Computed values

When tantalum dioxyfluoride (TaO$_2$F) (P4/mmm) is calculated with r2SCAN+rVV10, the net moment is 0.0 μB/atom.

When BaCaTe2 (R-3m) is calculated with r2SCAN+rVV10, the net moment is 0.0 μB/atom.

We ran r²SCAN on FGaO (Pmn2$_1$) and found that its net moment is 0.0 μB/atom.

When KCaIrH6 (F-43m) is calculated with vdW-DF3-opt2, the net moment is 0.0 μB/atom.

When ScSi$_4$Zr (Amm2) is calculated with r²SCAN, the net moment is 0.0 μB/atom.

We ran r²SCAN on Rb3PdAuO4 (Cmcm) and found that its net moment is 0.0 μB/atom.

We ran r²SCAN on CuNiSnZr (F-43m) and found that its net moment is 0.0 μB/atom.

We ran r²SCAN on NaCuIn2S4 (I-42m) and found that its net moment is 0.0 μB/atom.